DFT results

triclinic Sn3CoZn4P16O48 (P1) was studied in HSE06, where its calculated band-gap energy equals 4.27 eV.
trigonal WZr5Ba24O36 (P-3) was studied in HSEsol (remark: the magnetic order is undecided), where its total magnetic moment per atom equals 0.03 μ_B/atom.
Within DD-r²SCANH with spin-orbit coupling, Sr6HfO8 (Fm-3m) is found to have a lowest direct band-to-band transition energy minus band gap in DD-r2SCANH of 0.00 eV.
orthorhombic Pd4Ca2Ge3 (Cmcm) was studied in r²SCAN, where its G-modulus equals 20 GPa and its Young's modulus E equals 55 GPa.